Task: estimate the DFT (r2SCAN) result for Cl substituting for N in rock-salt TiN [Fm-3m] (1 in 16) (remark: doubtful: it includes the strain energy of another functional's geometry).
Answer: substitution energy E_sub 4.14 eV

Task: estimate the DFT (r2SCAN) result for As substituting for Ge (site 2 of 2) in R8 Ge [R-3] (1 in 32).
Answer: substitution energy E_sub 0.26 eV

Q: What does DFT-PBE give for a carbon substitutional on arsenic in Ga2AlP2As [P3m1, #156] (sublattice concentration 1/4)?
A: The substitution energy E_sub is 2.30 eV.

Q: What does PET-OMat-S (machine-learned potential) give for an arsenic substitutional on phosphorus (next to 4 Mo and 2 Ti) in TiMoP2 [Imm2, #44] (sublattice concentration 1/18)?
A: The substitution energy E_sub is 0.70 eV.

Q: What does r2SCAN+D3(BJ) give for O substituting for N (site 3 of 5) in Ga6N5P [Cm] (1 in 10)?
A: The substitution energy E_sub is -1.00 eV.

Q: What does revPBE+D3(BJ) give for an indium substitutional on zinc (site 2 of 3) in MgZnO2 [Cm, #8] (sublattice concentration 1/9) (remark: doubtful: it includes the strain energy of another functional's geometry)?
A: The substitution energy E_sub is 1.10 eV.

Task: estimate the DFT-PBEsol result for a germanium substitutional on silicon in TaSi2 [P3212, #153] (sublattice concentration 1/18).
Answer: substitution energy E_sub 0.47 eV

Q: What does PET-OMat-S (machine-learned potential) give for a niobium substitutional on titanium (site 1 of 2) in Ti3CN2 [C2/m, #12] (sublattice concentration 1/15)?
A: The substitution energy E_sub is 1.35 eV.

Q: What does DFT (r2SCAN) give for a silver substitutional on copper in CuAlSiSe4 [C2, #5] (sublattice concentration 1/6)?
A: The substitution energy E_sub is 0.37 eV.

Q: What does PBE+D3(BJ) give for a chlorine substitutional on oxygen (next to 3 Sn) in HfSnO4 [P-3m1, #164] (sublattice concentration 1/16)?
A: The substitution energy E_sub is 2.20 eV.

Q: What does PBE+D3 give for an indium substitutional on germanium (site 3 of 3) in Ge3Si3N8 [Pm, #6] (sublattice concentration 1/6) (remark: doubtful: it includes the strain energy of another functional's geometry)?
A: The substitution energy E_sub is 3.23 eV.

Task: estimate the PBEsol+D3(BJ) result for a zinc substitutional on gallium (next to 1 As and 3 Sb) in InGa2SbAs2 [P3m1, #156] (sublattice concentration 1/8) (remark: doubtful: it includes the strain energy of another functional's geometry).
Answer: substitution energy E_sub 0.46 eV

Task: estimate the DFT-PBE result for Ag substituting for Ni in Y2PtNiBi2 [R3m] (1 in 4).
Answer: substitution energy E_sub 0.91 eV

Q: What does DFT (LDA) give for Ge substituting for As in InAlPAs [R3m] (1 in 7)?
A: The substitution energy E_sub is 1.73 eV.

Q: What does DFT-PBEsol give for Ta substituting for Nb in NbSiAs [P4/nmm] (1 in 8)?
A: The substitution energy E_sub is 0.29 eV.

Q: What does r2SCAN+D3(BJ)-ATM give for a phosphorus substitutional on sulfur (site 2 of 2) in Cd5S2SeTe2 [Cm, #8] (sublattice concentration 1/6) (remark: doubtful: it includes the strain energy of another functional's geometry)?
A: The substitution energy E_sub is 2.05 eV.

Q: What does DFT-PBE give for a vanadium substitutional on titanium (site 1 of 3) in ZrTi3O8 [Pm, #6] (sublattice concentration 1/6) (remark: doubtful: it includes the strain energy of another functional's geometry)?
A: The substitution energy E_sub is 2.26 eV.

Task: estimate the DFT-PBE result for Ge substituting for Bi in LaBiO3 [R3c] (1 in 6) (remark: doubtful: it includes the strain energy of another functional's geometry).
Answer: substitution energy E_sub 1.15 eV

Q: What does DFT-PBEsol give for a silicon substitutional on arsenic in In5GaN4As2 [P31m, #157] (sublattice concentration 1/6)?
A: The substitution energy E_sub is 1.53 eV.

Q: What does SevenNet-l3i5 (machine-learned potential) give for a gallium substitutional on tin in alpha-SnO (sublattice concentration 1/16) (remark: doubtful: it includes the strain energy of another functional's geometry)?
A: The substitution energy E_sub is 0.54 eV.

Q: What does PBE+D3(BJ) give for an antimony substitutional on tin (site 4 of 4) in Sn2S3Se [P3m1, #156] (sublattice concentration 1/12)?
A: The substitution energy E_sub is 0.94 eV.

Task: estimate the MACE-MPA-0 (machine-learned potential) result for a germanium substitutional on aluminum in AlSb [P3m1, #156] (sublattice concentration 1/18).
Answer: substitution energy E_sub 0.82 eV

Task: estimate the DFT (r2SCAN) result for an yttrium substitutional on lanthanum in rock-salt LaTe (sublattice concentration 1/16).
Answer: substitution energy E_sub 0.68 eV

Q: What does DFT (LDA) give for an antimony substitutional on tellurium (site 3 of 3) in Mo2SeTe3 [P3m1, #156] (sublattice concentration 1/12) (remark: doubtful: it includes the strain energy of another functional's geometry)?
A: The substitution energy E_sub is 1.08 eV.

Q: What does PET-OMAD-S (machine-learned potential) give for S substituting for N (next to 6 Hf) in Hf3TiN4 [R-3m] (1 in 16)?
A: The substitution energy E_sub is 3.01 eV.

Q: What does DFT-PBE give for a phosphorus substitutional on nitrogen in w-BN [P63mc, #186] (sublattice concentration 1/24) (remark: doubtful: it includes the strain energy of another functional's geometry)?
A: The substitution energy E_sub is 6.37 eV.

Q: What does DFT-PBE give for a selenium substitutional on chlorine in Mg2PCl [R3m, #160] (sublattice concentration 1/7)?
A: The substitution energy E_sub is 0.38 eV.

Q: What does DFT (r2SCAN) give for a nitrogen substitutional on oxygen (site 1 of 4) in Y2TaNbO8 [C2, #5] (sublattice concentration 1/16)?
A: The substitution energy E_sub is 5.38 eV.

Task: estimate the DFT-PBEsol result for a bromine substitutional on selenium (site 2 of 2) in NaPt2Se3 [P63mc, #186] (sublattice concentration 1/12).
Answer: substitution energy E_sub 0.70 eV

Q: What does SCAN give for a tin substitutional on phosphorus (site 1 of 2) in Ga2AlN2P [Cm, #8] (sublattice concentration 1/6) (remark: doubtful: it includes the strain energy of another functional's geometry)?
A: The substitution energy E_sub is 3.34 eV.

Task: estimate the DFT (r2SCAN) result for a cobalt substitutional on platinum (next to 1 Al, 3 P and 4 Ti) in Ti2Pt2AlP [R3m, #160] (sublattice concentration 1/8).
Answer: substitution energy E_sub 1.09 eV

Task: estimate the PET-OMAD-S+D3(BJ) (machine-learned potential) result for an aluminum substitutional on silicon in HfPdSi [Pnma, #62] (sublattice concentration 1/8).
Answer: substitution energy E_sub 1.15 eV